Simulation summary

CH3CHCH2 adsorbed on the Ru (10-11) facet
functional: rev-vdW-DF2
closest C(ads)–Ru(surf) contact: 2.15 Å
closest H(ads)–Ru(surf) contact: 1.98 Å
longest carbon-hydrogen bond length in the adsorbate: 1.15 Å
length of the longest C-C bond within the adsorbed species: 1.51 Å